Calculations on a (1 1 0)-oriented Co1 Ti1 surface (Pm3̄m) (t_film = 6.2 Å) with PBE (remark: doubtful) yield an electronic density of states near the Fermi level (within about 0.2 eV) of 0.782 states/eV per atom. With LDA, we obtain for a (1 0 0)-oriented Au1 Ge2 Zn1 surface (Pmn2₁) (t_film = 8.0 Å) an electronic density of states near the Fermi level (within about 0.2 eV) of 0.339 states/eV per atom. Calculations on the (001) surface of HfGe2 (Cmcm) (3.7 Å film) with LDA yield an electronic density of states near the Fermi level (within about 0.2 eV) of 0.764 states/eV per atom. With PBE, we obtain for a (1 0 0)-oriented Pt2Mo-type VNi₂ surface (t_film = 3.8 Å) an electronic density of states near the Fermi level (within about 0.2 eV) of 1.565 states/eV per atom. Calculations on a (101̄0)-oriented hexagonal palladium silicide surface (t_film = 16.7 Å) with LDA yield an electronic density of states near the Fermi level (within about 0.2 eV) of 0.219 states/eV per atom. Calculations on a (101̄0)-oriented Co2 Ni1 Si6 surface (P3̄m1) (t_film = 6.5 Å) with LDA yield an electronic density of states near the Fermi level (within about 0.2 eV) of 0.500 states/eV per atom. With PBE, we obtain for Ni1 Pt1 Si1 (P3m1) an electronic density of states near the Fermi level (within about 0.2 eV) of 0.395 states/eV per atom, a shear modulus (VRH average) of 58.09 GPa, a VRH Young's modulus of 156.1 GPa, an elastic constant C11 of 285.4 GPa, an elastic constant C12 of 152.5 GPa and an elastic constant C13 of 129.1 GPa. With PBEsol, we obtain for a (0001) film of Al (about 12 Å thick) (remark: doubtful) an electronic density of states near the Fermi level (within about 0.2 eV) of 0.437 states/eV per atom. With PBEsol, we obtain for a (1 1 0)-oriented Ga1 Li2 P1 Te1 surface (P4/mmm) (t_film = 5.0 Å) (remark: doubtful) an electronic density of states near the Fermi level (within about 0.2 eV) of 0.540 states/eV per atom. Calculations on In3AsSb2 (P-3m1) with PBEsol+D3(BJ) yield an electronic density of states near the Fermi level (within about 0.2 eV) of 0.545 states/eV per atom. Calculations on a (1 1 1)-oriented surface of gold (Au) (t_film = 7.1 Å) with MS2 (remark: doubtful) yield an electronic density of states near the Fermi level (within about 0.2 eV) of 0.312 states/eV per atom. Calculations on a (1 1 0)-oriented Heusler LiPd₂Ge surface (t_film = 6.4 Å) with PBEsol yield an electronic density of states near the Fermi level (within about 0.2 eV) of 0.454 states/eV per atom.